Calculated properties

HSE06 hybrid DFT run on Si4C3Ge (Pmc2_1), (110) slab, film 8.6 angstroms in thickness finished: surface energy σ = 1.59 J m⁻²
r2SCAN meta-GGA run on InAu2La (P6_3/mmc), (11-20) slab, film 12.0 angstroms in thickness finished: surface energy σ = 0.92 J m⁻²
HSE06 hybrid DFT run on SnIrU (P-62m), (10-10) slab, film 6.3 angstroms in thickness (remark: doubtful: it includes the strain energy of another functional's geometry) finished: surface energy σ = 1.56 J m⁻²
r2SCAN meta-GGA run on GaAg3Pd4 (I4/mmm), (100) slab, film 6.2 angstroms in thickness finished: surface energy σ = 1.26 J m⁻²
r2SCAN meta-GGA run on Co5Si (P4/mmm), (101) slab, film 5.0 angstroms in thickness finished: surface energy σ = 2.44 J m⁻²
WC run on MnP-type platinum silicide, (110) slab, film 9.1 angstroms in thickness (remark: doubtful: it includes the strain energy of another functional's geometry) finished: surface energy σ = 1.80 J m⁻²
MS-PBEl run on SnPdLa (Pnma), (001) slab, film 15.8 angstroms in thickness (remark: doubtful: it includes the strain energy of another functional's geometry) finished: surface energy σ = 1.21 J m⁻²
r2SCAN meta-GGA run on Al3Ru2Mg (P4/mmm), (110) slab, film 8.7 angstroms in thickness finished: surface energy σ = 1.83 J m⁻²